Ti2Co3Al [Cmmm] was studied in EAM (force field), where its lowest zone-centre optic mode frequency (negative when imaginary) equals -70.90 cm^-1.
Within BLYP, Sn3Si5 [R3m] (at 2 GPa) is found to have a near-Fermi-level density of states (DOS, window half-width ≈ 0.2 eV) of 0.032 states/eV per atom.